Formula  Symmetry  System  Functional  Remark  Result
GaV  Cmcm  same cell size and shape as TaGa  BEEF-vdW  -  density of states within about 0.2 eV of the Fermi energy 0.574 states/eV per atom; mean Fermi speed 2.212 10⁵ m/s
As4Ga7Sb3  R3m  at 8 GPa  HISS  -  volume per atom 22.7 Å^3/atom
AgBrCl  P21/m  +2% uniaxial strain along [010]  rVV10  -  volume per atom 26.4 Å^3/atom
Sr2OsRuFe2Si4  C222  -  DFT (r2SCAN)  not the ground state; without LO-TO splitting  highest phonon wavenumber at q = 0 (without LO–TO splitting) 398 1/cm